Calculated properties

DFT (PBEsol) predicts that Ba$_2$ScAgO$_4$ (No. 123) (remark: without LO-TO splitting) has a highest phonon wavenumber at q = 0 (without LO–TO splitting) of 620 cm-1. hybrid DFT (HSE06) predicts that Ta3W5 (P4/mmm) has a D(E) averaged from about 0.2 eV below to about 0.2 eV above E$_F$ of 0.377 states/eV per atom. DFT (PBEsol) gives ordered AgInSe$_{0.5}$S$_{1.5}$ (No. 5) (biaxially strained by +1% in the (001) plane) (remark: without LO-TO splitting) a highest phonon wavenumber at q = 0 (without LO–TO splitting) of 303 cm-1. SG4 predicts that Ba$_2$BN$_2$I (No. 166) has an electron effective mass m* of 0.37 mₑ.